HfGe₂ (hafnium germanide) [P6₂22] was studied in r2SCAN+SOC, where its average DOS within approximately ±0.2 eV of the Fermi level equals 0.344 states/eV per atom.
NiPS (110) [Pca2₁] (thickness t = 7.7 Å) was studied in r2SCAN meta-GGA, where its average DOS within approximately ±0.2 eV of the Fermi level equals 0.421 states/eV per atom.
Within GGA-PBEsol, MgRh2In [Fm-3m] is found to have an average DOS within approximately ±0.2 eV of the Fermi level of 0.336 states/eV per atom and an average vF of 6.882 10⁵ m/s.
intermetallic Ag₄Cu (110) [Pmmm] (thickness t = 4.5 Å) was studied in r2SCAN meta-GGA (remark: doubtful), where its average DOS within approximately ±0.2 eV of the Fermi level equals 0.351 states/eV per atom.
Within r2SCAN meta-GGA, intermetallic Ir₃Cu₄Al₃ (100) [P2/m] (thickness t = 22.5 Å) (remark: doubtful: the cells may differ in a second way, such as a distortion that only some of them made, so their differences needn't come from the stated change) is found to have an average DOS within approximately ±0.2 eV of the Fermi level of 0.428 states/eV per atom.
The (110) surface of NiAu4Cu5 [P4/mmm] (6.2 Å film) was studied in r2SCAN+rVV10, where its average DOS within approximately ±0.2 eV of the Fermi level equals 0.484 states/eV per atom.
ordered TiIn₀.₅Al₀.₅ [P4/mmm] was studied in GGA-PBEsol, where its average DOS within approximately ±0.2 eV of the Fermi level equals 0.846 states/eV per atom, its average vF equals 3.063 10⁵ m/s, its Voigt–Reuss–Hill shear modulus equals 66.21 GPa, its Young's modulus E in the Hill approximation equals 166.4 GPa, its c11 equals 213.5 GPa and its c12 equals 57.75 GPa.
Within HSE06 hybrid DFT, a (111)-oriented surface of Hf₃Si (hafnium silicide) [Pm3̄m] (thickness t = 9.7 Å) is found to have an average DOS within approximately ±0.2 eV of the Fermi level of 0.779 states/eV per atom.
Within DFT-LDA, IrRhZn₄Si₂ (iridium rhodium zinc silicide) [P6̄m2] is found to have an average DOS within approximately ±0.2 eV of the Fermi level of 0.180 states/eV per atom.
Within r2SCAN+rVV10, the (010) surface of W4Mo2C3 [Cm] (18.0 Å film) is found to have an average DOS within approximately ±0.2 eV of the Fermi level of 0.602 states/eV per atom.
Within DFT-LDA, a (101̄0)-oriented surface of CoAl₆Ge₂ (cobalt aluminum germanide) [P6̄2m] (thickness t = 23.0 Å) is found to have an average DOS within approximately ±0.2 eV of the Fermi level of 0.286 states/eV per atom.
intermetallic CoNi₂Ga₆ (101̄0) [P3̄m1] (thickness t = 3.5 Å) was studied in r2SCAN meta-GGA, where its average DOS within approximately ±0.2 eV of the Fermi level equals 0.509 states/eV per atom.
Within HSE06 hybrid DFT, intermetallic TiNi₄ (110) [I4/m] (thickness t = 7.9 Å) is found to have an average DOS within approximately ±0.2 eV of the Fermi level of 0.472 states/eV per atom.
Within r2SCAN meta-GGA, the (110) surface of IrRhZnSn [F-43m] (11.0 Å film) is found to have an average DOS within approximately ±0.2 eV of the Fermi level of 0.448 states/eV per atom.
The (010) surface of FePdSb4 [P21/c] (12.7 Å film) was studied in r2SCAN meta-GGA, where its average DOS within approximately ±0.2 eV of the Fermi level equals 0.374 states/eV per atom.
A slab model of the (100) surface of intermetallic MgPt₂In (approximately 8 Å in thickness, {110}-oriented in the parent tetragonal frame, cadmium in place of the outermost indium) was studied in GGA-PBEsol, where its average DOS within approximately ±0.2 eV of the Fermi level equals 0.418 states/eV per atom.
Within r2SCAN+rVV10, ordered Si₀.₅Sn₀.₅ [Pmna] is found to have an average DOS within approximately ±0.2 eV of the Fermi level of 0.075 states/eV per atom.
Within HSE06 hybrid DFT, a (112̄0)-oriented surface of ZrNbAlC (zirconium niobium aluminum carbide) [P6̄m2] (thickness t = 6.3 Å) is found to have an average DOS within approximately ±0.2 eV of the Fermi level of 0.467 states/eV per atom.
Within HSE06 hybrid DFT, intermetallic Ta₅Mo₂ (100) [I4/mmm] (thickness t = 6.4 Å) is found to have an average DOS within approximately ±0.2 eV of the Fermi level of 0.597 states/eV per atom.
The (311) surface of fcc Ir [Fm-3m] (6.9 Å film) was studied in HSE06 hybrid DFT, where its average DOS within approximately ±0.2 eV of the Fermi level equals 0.888 states/eV per atom.
Within HSE06 hybrid DFT, a (010)-oriented surface of Ti₂WCo₃Ge₃ (titanium tungsten cobalt germanide) [Amm2] (thickness t = 10.5 Å) is found to have an average DOS within approximately ±0.2 eV of the Fermi level of 0.163 states/eV per atom, a spin polarisation in the vicinity of the Fermi level of 73.12 % and a largest local magnetic moment (spin contribution) of 1.820 μB.
A (001)-oriented surface of SrFeN₂ (strontium iron nitride) [P2₁/c] (thickness t = 12.3 Å) was studied in GGA-PBEsol, where its average DOS within approximately ±0.2 eV of the Fermi level equals 0.514 states/eV per atom.
A (100) film of Ti5Sn (about 8 Å thick, with Nb for the outermost Ti) was studied in r2SCAN meta-GGA, where its average DOS within approximately ±0.2 eV of the Fermi level equals 1.313 states/eV per atom.
A (101̄0)-oriented surface of YbAuSb (ytterbium gold antimonide) [P6₃mc] (thickness t = 8.1 Å) was studied in r2SCAN meta-GGA (remark: doubtful: the average over energy may be far from the value at the Fermi level itself, and can even change the other way), where its average DOS within approximately ±0.2 eV of the Fermi level equals 2.350 states/eV per atom.